Calculated properties

Q: What does r2SCAN give for Hf$_{12}$Al$_{3}$Sn (No. 123)?
A: The resistivity times mean free path along worst axis is 24.4 ×10⁻¹⁶ Ω m².

Q: What does r²SCAN+rVV10 give for CuSnGeTe$_{3}$ (No. 11)?
A: The resistivity times mean free path along worst axis is 38.5 ×10⁻¹⁶ Ω m².

Q: What does r2SCAN give for LaEuPd2 (Amm2)?
A: The resistivity times mean free path along worst axis is 20.9 ×10⁻¹⁶ Ω m² and the spin polarisation of current is -12 %.

Q: What does r2SCAN give for SrPd$_{2}$SnAs (No. 129)?
A: The resistivity times mean free path along worst axis is 42.4 ×10⁻¹⁶ Ω m².

Task: estimate the r2SCAN result for Ba$_{2}$GaAl$_{4}$Ge$_{3}$ (No. 115).
Answer: resistivity times mean free path along worst axis 129 ×10⁻¹⁶ Ω m²

Task: estimate the r2SCAN result for Y$_{6}$PS$_{5}$ (No. 12).
Answer: resistivity times mean free path along worst axis 17.4 ×10⁻¹⁶ Ω m²

Q: What does r2SCAN give for LuAlSi (No. 63)?
A: The resistivity times mean free path along worst axis is 30.6 ×10⁻¹⁶ Ω m².

Q: What does r2SCAN give for YSc$_{3}$Pt$_{4}$ (No. 123)?
A: The resistivity times mean free path along worst axis is 8.75 ×10⁻¹⁶ Ω m².